{"compound": "gas-phase dissociative electron attachment e⁻ + SiH3CH2SiH2Me → CH3SiH2CH2SiH2⁻ + H", "system": "parent molecule: 1,3-disilabutane", "method": "ωB97M-V//ωB97X-D3(BJ)", "remark": "not checked against measurements", "minimum energy thermochemically required for the reaction at 0 K [eV]": 2.45}
{"compound": "h-BN", "space_group": "P63/mmc", "system": "interstitial Ru, with the pure elements as reservoirs", "method": "r2SCAN+rVV10 with HSE06 band edges", "remark": "a lower state may be missing; not checked against measurements", "energy of defect formation with the Fermi level at the gap centre [eV]": 4.90, "defect charge state q (E_F at midgap) [e]": 0.00}
{"compound": "H-covered diamond(100) at 7.9 H atoms/nm², starting from the clean (2×1) symmetric-dimer surface", "system": "removal of one surface atom as CH2(g), cell area 1.01 nm²", "method": "r2SCAN+rVV10", "remark": "not checked against measurements; an upper bound; r2SCAN+rVV10's magnetism here may be an artefact", "E_removal (easiest site found, any ligands from the surface) [eV]": 10.04}
{"compound": "parallel bilayer of WS2 on MoS2 midway between AbA BcB and AbA CaC stacking", "system": "sites labeled bottom to top, uppercase for anions, layers strained to the same lattice parameter, carriers induced equally by top and bottom gates, Fermi-Dirac occupations at 300 K, frozen geometry", "method": "r2SCAN+rVV10", "remark": "not checked against measurements", "relative electronic free energy at an electron concentration of 3×10¹³ cm⁻² (AbA BcB stacking as reference) [meV per unit cell]": 14.19}
{"compound": "bare W(110) slab", "system": "full inhibitor layer of chlorotrimethylsilane (bound by SiMe3Cl → SiC3H9* + Cl*), A = 1.48 nm², θ = 2.0 molecules nm⁻²", "method": "r2SCAN+rVV10", "remark": "its electronic state is in doubt", "⟨d(Si–W)⟩ for bonds to the surface [Å]": 2.71, "⟨d(C–W)⟩ for bonds to the surface [Å]": 2.65, "average Bader charge on each molecule's largest adsorbed fragment [e]": -0.35, "dipole moment change per cell with respect to the uninhibited surface (positive end outward = positive) [e Å]": 1.20}
{"compound": "a-SiO2 (4.1 OH/nm²)", "system": "reaction [C11H19O2]* + Hf(NMe2)4 → NMe2* + [C11H19O2]Hf(NMe2)3 (Hf(NMe2)4 = tetrakis(dimethylamido)hafnium) at a full inhibitor layer of 2,2,6,6-tetramethyl-3,5-heptanedione (enol) (bound by Hthd + OH* → C11H19O2* + H2O; 1.4 per nm²), supercell area of 1.45 nm²", "method": "r2SCAN+rVV10", "remark": "not checked against measurements; one patch of a glass that a learned potential made; the reference layer relaxed to a lower form; the slab has a lower form", "ΔE_r for forming the adsorbed products from the non-interacting reactants [eV]": -1.19, "energy of the separated products relative to the separated reactants [eV]": -0.78}
{"compound": "CH3C(C)CO* → CH3CC* + CO* on Ru(0001)", "method": "harmonic transition-state theory on r2SCAN+rVV10//rev-vdW-DF2", "remark": "the same calculation in rev-vdW-DF2 missed its lab check on barriers", "log10 of the forward rate coefficient in s⁻¹ at 200 °C": 5.5, "log10 of the forward rate coefficient in s⁻¹ at 300 °C": 7.0, "log10 of the forward rate coefficient in s⁻¹ at 400 °C": 8.1, "lg(k_rev/s⁻¹) at 300 °C, site-normalised, unit coverages": 0.2}
{"compound": "gaseous RuBr2", "system": "name: ruthenium dibromide", "method": "ωB97M-V//ωB97X-D3(BJ)", "remark": "not checked against measurements", "first vertical ionization energy [eV]": 9.90, "vertical electron affinity [eV]": 2.82, "AEA [eV]": 2.90, "vertical detachment energy of the anion [eV]": 2.95}
{"compound": "aniline adsorbed on bare cubic TaN(100), distorted", "system": "coverage 0.65 per nm², intact", "method": "rev-vdW-DF2", "remark": "the same calculation in r2SCAN+rVV10 missed its lab check; the thin slab distorts; the surface is metastable, as it has a lower form", "ΔE_ads (negative means binding) [eV]": -2.09}
{"compound": "Al(CH3)3Cl* → Al(CH3)3* + Cl* on Mo(111)", "method": "RPBE//rev-vdW-DF2", "remark": "this method puts whole depositions too far uphill", "reaction energy for separately adsorbed reactants and products [eV]": -1.47}
{"compound": "hydroxylated rutile SnO2(110) with 4.7 on-top OH and 4.7 bridging OH per square nanometre", "system": "reaction O-H* + InCl3 → O-InCl2* + HCl (first ligand exchange), surface supercell of 1.29 nm²", "method": "HSE06-D3(BJ)//r2SCAN+rVV10", "remark": "r2SCAN+rVV10 missed its lab check on barriers; other bonds change too; sensitive to the slab's thickness", "ΔE‡ (from the adsorbed state) [eV]": 1.17, "TS energy vs. separated reactants [eV]": -0.77, "ΔE‡_rev (adsorbed products) [eV]": 0.11, "max(E_j − E_i) over all states i and later states j of the reaction path, including the desorbed state [eV]": 1.31}
{"compound": "NH3 adsorption on clean Ia-3 In2O3(111)", "system": "adsorbed without dissociation, 0.56/nm²", "method": "RPBE-D3//r2SCAN+rVV10", "ΔE_ads (negative means binding) [eV]": -0.85}
{"compound": "2L-PtSe2 (antiparallel, AbC AcB → AbC BaC sliding)", "system": "compressed along the stacking direction at 8 GPa, stacking written bottom first, anions in caps", "method": "optB86b-vdW", "remark": "not checked against measurements; sensitive to the choice of valence shells", "sliding energy barrier [meV per unit cell]": 97.85, "area-normalised energy barrier to interlayer sliding [meV/Å²]": 8.210, "τ_max for interlayer sliding [MPa]": 1895}
{"compound": "a-In–Ga–Zn–O with cation ratio In:Ga:Zn = 1:1:4", "system": "Zn atom (bonded to 5 O at 1.98 to 2.25 Å), pristine, quenched model 1", "method": "DFT-r2SCAN", "remark": "such values missed their lab check; a learned potential made the glass", "nuclear quadrupole coupling constant C_Q of ⁶⁷Zn [MHz]": -13.1, "EFG tensor asymmetry": 0.49}
{"compound": "substitutional Cl at a top-layer Al site of the Al-terminated Al3Ta(110) surface", "system": "Cl moves off-site on relaxation", "method": "BEEF-vdW on rescaled rev-vdW-DF2 geometries", "remark": "the same calculation in rev-vdW-DF2 missed its lab check on pure metals", "ΔE for host + HCl(g) → host with Cl replacing one Al + ½ H2(g) + Al(s) [eV]": -0.11, "ΔE_seg (this site minus the equivalent site at 5.3 Å depth) [eV]": -4.11}
{"compound": "bare TiN(100) surface", "system": "reaction [C2H5O]* + MoO2Cl2 → Cl* + [C2H5O]MoO2Cl at a full inhibitor layer of ethanol (bound by EtOH → C2H5O* + ½ H2; 6.7 per nm²), supercell area of 1.78 nm²", "method": "optB88-vdW//r2SCAN+rVV10", "remark": "not checked against measurements", "apparent activation energy relative to the separated reactants [eV]": 0.98, "ΔE_r for forming the adsorbed products from the non-interacting reactants [eV]": 0.57, "energy of the separated products relative to the separated reactants [eV]": 0.80}